{"formula": "TmNi2B2C", "sg": "#139", "xc": "BLYP", "remark": "4f moments left out", "magnetic moment [μB per atom]": 0.00}